[transition-state theory on optB88-vdW//r2SCAN+rVV10] amorphous Si3N4 with 4.3 NH2 and 4.3 NH per nm², reaction N-H* + AlMe2(OiPr) → N-AlMe2* + iPrOH (AlMe2(OiPr) = isopropoxodimethylaluminium), 1.16 nm² cell, gas at 10 Pa (remark: r2SCAN+rVV10 missed its lab check on sticking probabilities; a lower path may exist; its edge-sharing tetrahedra may be unusually reactive; one patch of a glass that a learned potential made; the slab has a lower form): log10 of the net rate per site in s⁻¹, ignoring competing reactions (150 °C) = 2.4, log10 of the net rate per site in s⁻¹, ignoring competing reactions (250 °C) = 4.3, log10 of the net rate per site in s⁻¹, ignoring competing reactions (350 °C) = 4.3, log10 of the net rate per site in s⁻¹, ignoring competing reactions (450 °C) = 4.2
[transition-state theory on ωB97M-V//r2SCAN+rVV10] amorphous HfO2 surface with an OH density of 6.7 nm⁻², reaction [C6H6N]* + HfCp(NMe2)3 → NMe2* + [C6H6N]Hf(C5H5)(NMe2)2 (HfCp(NMe2)3 = (cyclopentadienyl)tris(dimethylamido)hafnium) at a full inhibitor layer of aniline (bound by aniline + OH* → C6H6N* + H2O; 4.2 per nm²), A = 1.19 nm², P = 10 Pa (remark: not checked against measurements; from a constrained structure, not a true saddle; one patch of a glass that a learned potential made; the final products' energy is unknown; with estimated vibrations): log10 of the net rate per site in s⁻¹, ignoring competing reactions (150 °C) = -39.3, log10 of the net rate per site in s⁻¹, ignoring competing reactions (250 °C) = -33.2, log10 of the net rate per site in s⁻¹, ignoring competing reactions (350 °C) = -29.0
[transition-state theory on rev-vdW-DF2//r2SCAN+rVV10] amorphous SiO2 surface with an OH density of 4.1 nm⁻², reaction O-H* + MoCl5 → O-MoCl4* + HCl at a full inhibitor layer of (3-aminopropyl)triethoxysilane (bound by APTES + H* → SiC7H18NO2* + C2H6O; 1.4 per nm²), A = 1.45 nm², P = 10 Pa (remark: not checked against measurements; an unconfirmed saddle; one patch of a glass that a learned potential made; the separated products may be too high; the slab has a lower form; with estimated vibrations): log10 of the net rate per site in s⁻¹, ignoring competing reactions (250 °C) = -4.6, log10 of the net rate per site in s⁻¹, ignoring competing reactions (400 °C) = -3.9, log10 of the net rate per site in s⁻¹, ignoring competing reactions (550 °C) = -3.4
[transition-state theory on r2SCAN+rVV10] Mo (110), bare, reaction benzotriazole → C6H4N3* + H* (by N-H scission), A = 1.12 nm², P = 10 Pa (remark: this method missed its lab check on sticking probabilities; with estimated vibrations): log10 of the net rate per site in s⁻¹, ignoring competing reactions (150 °C) = 2.5, log10 of the net rate per site in s⁻¹, ignoring competing reactions (250 °C) = 4.1, log10 of the net rate per site in s⁻¹, ignoring competing reactions (350 °C) = 4.3, log10 of the net rate per site in s⁻¹, ignoring competing reactions (450 °C) = 4.3
[transition-state theory on r2SCAN+rVV10] bare TiN(100) surface, reaction SiH2I2 → SiH2I* + I* at a full inhibitor layer of aniline (bound by aniline → C6H6N* + ½ H2; 4.5 per nm²), A = 1.78 nm², P = 10 Pa (remark: not checked against measurements; from a constrained structure, not a true saddle; the product can fall back, so it assumes a further step that takes 1 s; the top may be a constrained point on the way into the layer; with estimated vibrations): log10 of the net rate per site in s⁻¹, ignoring competing reactions (250 °C) = -17.6, log10 of the net rate per site in s⁻¹, ignoring competing reactions (400 °C) = -16.6, log10 of the net rate per site in s⁻¹, ignoring competing reactions (550 °C) = -15.9
[transition-state theory on r2SCAN+rVV10] amorphous Al2O3 surface with an OH density of 7.2 nm⁻², reaction [C5H9O2]* + MoCl5 → Cl* + [C5H9O2]MoCl4 at a full inhibitor layer of pivalic acid (bound by tBuCOOH + OH* → C5H9O2* + H2O; 3.6 per nm²), less one molecule per cell,, A = 1.11 nm², P = 10 Pa (remark: not checked against measurements; from a constrained structure, not a true saddle; one patch of a glass that a learned potential made; the slab has a lower form; with estimated vibrations): log10 of the net rate per site in s⁻¹, ignoring competing reactions (250 °C) = -7.0, log10 of the net rate per site in s⁻¹, ignoring competing reactions (400 °C) = -6.0, log10 of the net rate per site in s⁻¹, ignoring competing reactions (550 °C) = -5.3
[transition-state theory on rev-vdW-DF2//r2SCAN+rVV10] amorphous TiO2 surface with an OH density of 4.1 nm⁻², reaction O-[C4H12NSi]* + MoO2Cl2 → O-MoOCl2(O[C4H12NSi])* at a full inhibitor layer of bis(dimethylamino)dimethylsilane (bound by SiMe2(NMe2)2 + H* → SiC4H12N* + C2H7N; 2.0 per nm²), less one molecule per cell,, A = 1.46 nm², P = 10 Pa (remark: not checked against measurements; one patch of a glass that a learned potential made; the product can fall back, so it assumes a further step that takes 1 s; with estimated vibrations): log10 of the net rate per site in s⁻¹, ignoring competing reactions (250 °C) = -5.9, log10 of the net rate per site in s⁻¹, ignoring competing reactions (400 °C) = -7.9, log10 of the net rate per site in s⁻¹, ignoring competing reactions (550 °C) = -9.1
[transition-state theory on r2SCAN+rVV10] Cu (111), bare, reaction [C2H5O]* + HfCp(NMe2)3 → NMe2* + [C2H5O]Hf(C5H5)(NMe2)2 (HfCp(NMe2)3 = (cyclopentadienyl)tris(dimethylamido)hafnium) at a full inhibitor layer of ethanol (bound by EtOH → C2H5O* + ½ H2; 4.7 per nm²), less one molecule per cell,, A = 1.48 nm², P = 10 Pa (remark: not checked against measurements; from a constrained structure, not a true saddle; with estimated vibrations): log10 of the net rate per site in s⁻¹, ignoring competing reactions (150 °C) = -0.7, log10 of the net rate per site in s⁻¹, ignoring competing reactions (250 °C) = -1.1, log10 of the net rate per site in s⁻¹, ignoring competing reactions (350 °C) = -1.3
[transition-state theory on optB88-vdW//r2SCAN+rVV10] Si(100)-(2×1) with Cl-Si-Si-Cl surface dimers (one Cl per dimer atom), reaction Cl* + SiMe3(NMe2) → NMe2* + SiMe3Cl (SiMe3(NMe2) = (dimethylamino)trimethylsilane), A = 1.18 nm², P = 10 Pa (remark: r2SCAN+rVV10 missed its lab check on sticking probabilities; a higher saddle may lie on the way): log10 of the net rate per site in s⁻¹, ignoring competing reactions (150 °C) = -20.3, log10 of the net rate per site in s⁻¹, ignoring competing reactions (250 °C) = -17.2, log10 of the net rate per site in s⁻¹, ignoring competing reactions (350 °C) = -15.1, log10 of the net rate per site in s⁻¹, ignoring competing reactions (450 °C) = -13.5
[transition-state theory on r2SCAN+rVV10] W (110), bare, reaction HfCp(NMe2)3 → C11H22HfN3* + H* (by C-H scission; HfCp(NMe2)3 = (cyclopentadienyl)tris(dimethylamido)hafnium) at a full inhibitor layer of pyrrole (bound by pyrrole → C4H4N* + ½ H2; 4.7 per nm²), less one molecule per cell,, A = 1.48 nm², P = 10 Pa (remark: not checked against measurements; a product has no bond to the surface, and might desorb; assumes that the H is carried off; with estimated vibrations): log10 of the net rate per site in s⁻¹, ignoring competing reactions (150 °C) = -2.9, log10 of the net rate per site in s⁻¹, ignoring competing reactions (250 °C) = -3.8, log10 of the net rate per site in s⁻¹, ignoring competing reactions (350 °C) = -4.3
[transition-state theory on r2SCAN+rVV10] hydroxylated m-ZrO2(-111) with 4.5 × 10¹⁴ bridging OH/cm², reaction Ru(tmm)(CO)3 → Ru(tmm)(CO)2* + CO (Ru(tmm)(CO)3 = tricarbonyl(trimethylenemethane)ruthenium) at a full inhibitor layer of butanal (bound by butanal + H* → C4H9O*; 3.0 per nm²), less one molecule per cell,, A = 1.33 nm², P = 10 Pa (remark: not checked against measurements; with estimated vibrations): log10 of the net rate per site in s⁻¹, ignoring competing reactions (150 °C) = -12.5, log10 of the net rate per site in s⁻¹, ignoring competing reactions (250 °C) = -10.4, log10 of the net rate per site in s⁻¹, ignoring competing reactions (350 °C) = -8.9
[transition-state theory on rev-vdW-DF2//r2SCAN+rVV10] Ru (0001), bare, reaction CF3C2H4SH → C3H4F3S* + H* (by C-H scission), A = 1.01 nm², P = 10 Pa (remark: this method missed its lab check on sticking probabilities; assumes that the H is carried off; with estimated vibrations): log10 of the net rate per site in s⁻¹, ignoring competing reactions (150 °C) = 4.3, log10 of the net rate per site in s⁻¹, ignoring competing reactions (250 °C) = 4.3, log10 of the net rate per site in s⁻¹, ignoring competing reactions (350 °C) = 4.3, log10 of the net rate per site in s⁻¹, ignoring competing reactions (450 °C) = 4.2
[transition-state theory on HSE06-D3(BJ)//r2SCAN+rVV10] W native oxide, modeled as a-WO3 with 4.1 OH/nm², reaction C3H9OSi* + H2 → C3H10OSi + H* at a full inhibitor layer of (dimethylamino)trimethylsilane (bound by SiMe3(NMe2) + H* → SiC3H9* + C2H7N; 2.7 per nm²), A = 1.46 nm², P = 10 Pa (remark: r2SCAN+rVV10 missed its lab check on layers' densities and losses; one patch of a glass that a learned potential made; the loss may only thin the layer; with estimated vibrations): log10 of the net rate per site in s⁻¹, ignoring competing reactions (150 °C) = -25.3, log10 of the net rate per site in s⁻¹, ignoring competing reactions (250 °C) = -20.1, log10 of the net rate per site in s⁻¹, ignoring competing reactions (350 °C) = -16.5, log10 of the net rate per site in s⁻¹, ignoring competing reactions (450 °C) = -13.9
[transition-state theory on rev-vdW-DF2//r2SCAN+rVV10] Cu2O(100) with a bridging OH density of 5.6 nm⁻², as a model of the native oxide on Cu, reaction [C2H5O]* + HfCl4 → Cl* + [C2H5O]HfCl3 at a full inhibitor layer of ethanol (bound by EtOH + OH* → C2H5O* + H2O; 5.6 per nm²), less one molecule per cell,, A = 1.43 nm², P = 10 Pa (remark: not checked against measurements; from a constrained structure, not a true saddle; in the adsorbed product the ligand only bridges to the surface; other bonds change too; with estimated vibrations): log10 of the net rate per site in s⁻¹, ignoring competing reactions (150 °C) = -2.6, log10 of the net rate per site in s⁻¹, ignoring competing reactions (250 °C) = -2.2, log10 of the net rate per site in s⁻¹, ignoring competing reactions (350 °C) = -1.9
[transition-state theory on optB88-vdW//r2SCAN+rVV10] amorphous Si2N2O substrate exposing 1.7 NH2, 3.4 OH and 3.4 NH sites per square nanometer, reaction N-H* + BCl3 → N-BCl2* + HCl, A = 1.18 nm², P = 10 Pa (remark: r2SCAN+rVV10 missed its lab check on sticking probabilities; includes a surface proton's move; its edge-sharing tetrahedra may be unusually reactive; one patch of a glass that a learned potential made; the adsorbed by-product has given its proton to another atom; the slab has a lower form; with estimated vibrations): log10 of the net rate per site in s⁻¹, ignoring competing reactions (150 °C) = 4.2, log10 of the net rate per site in s⁻¹, ignoring competing reactions (250 °C) = 4.3, log10 of the net rate per site in s⁻¹, ignoring competing reactions (350 °C) = 4.3, log10 of the net rate per site in s⁻¹, ignoring competing reactions (450 °C) = 4.2